DFT results

Compound	Symmetry	Functional	ε′(633 nm)	ε2 at 633 nm
Sr2PdBr	P2_1/m	r2SCAN+rVV10	0.56	6.2
Zr2WMn3	R-3m	DFT-r2SCAN	3.8	29
Ag5In	Amm2	DFT-r2SCAN	-20	10
Zr2Fe3Ru	P63/mmc	DFT-r2SCAN	-0.97	31
BaSrMg2Sn2	P-3m1	DFT-r2SCAN	8.2	22
RuRh	P-6m2	DFT-r2SCAN	-19	50
YIrAl	Pbcm	DFT-r2SCAN	3.0	21
Ba2Pd4Sn3Sb	P-4m2	DFT-r2SCAN	-8.7	11
AgAuBi6	R-3	r2SCAN+rVV10	-20	27
ScRhPdGa	I-4m2	DFT-r2SCAN	0.58	18
Ba2In2Al	C2/m	DFT-r2SCAN	3.4	17
cubic Laves phase YCo2	-	DFT-r2SCAN	-0.08	24
LaSnS3	Pnma	DFT-r2SCAN	9.6	5.3
Ti3Ni4Al2	P-3m1	DFT-r2SCAN	7.8	17
Zr2NiGe	P2_1/m	DFT-r2SCAN	0.39	15
LaYNiPd	Amm2	DFT-r2SCAN	-0.67	19